First-principles data

bare TiN(100) versus amorphous SiO2 with 4.1 OH per nm², initial uptake of tricarbonyl(trimethylenemethane)ruthenium after the inhibitor butanethiol (100 Pa; a full layer wherever it stays), precursor at 10 Pa | transition-state theory on r2SCAN+rVV10 (no better than guessing on published processes) (remark: this method missed its lab check on sticking probabilities; first steps on ideal surfaces, not a film's selectivity; one patch of a glass that a learned potential made; the reference surface relaxed to a lower form; the slab has a lower form; this approach missed its lab check on selectivity; uptake on TiN(100) may be too low) | log10(rate on TiN(100) / rate on SiO2) at 150 °C: -55.8